Computed values

* triclinic W3ReSSe7 (P1, No. 1), vanadium-for-W substitution (next to 2 S and 4 Se), 1 out of 6: rVV10 (remark: doubtful: the cell's symmetry or starting geometry may have kept it from a lower structure) substitutional energy -0.73 eV
* trigonal Sn3Br2I4 (P-3m1, No. 164), In_Sn (next to 3 Br and 3 I), 1 out of 12: DFT (LDA) (remark: doubtful: it includes the strain energy of another functional's geometry) substitutional energy 0.47 eV
* MgZnSe2 (Pmc21), As substituting for Se (site 2 of 2), 1 in 16: PET-OMat-S (machine-learned potential) substitutional energy 2.02 eV
* hexagonal WC (P-6m2), Sc substituting for W, 1 in 18: BEEF-vdW substitutional energy 1.69 eV
* rhombohedral Mg2TeCl2 (R-3m, No. 166), Sb_Te, 1 out of 7: r2SCAN+D4 substitutional energy 1.90 eV
* monoclinic GeSi2O6 (C2/c, No. 15), vanadium-for-Ge substitution, 1 out of 4: DFT-PBEsol substitutional energy -1.36 eV
* NbAs (I41md), Cd substituting for Nb, 1 in 18: rev-vdW-DF2 (remark: doubtful: it includes the strain energy of another functional's geometry) substitutional energy 3.15 eV
* monoclinic ZrSn3Se8 (P2/m, No. 10), In_Sn (site 1 of 2), 1 out of 9: PET-MAD-S 1.6 (machine-learned potential) (remark: doubtful: it includes the strain energy of another functional's geometry) substitutional energy 0.09 eV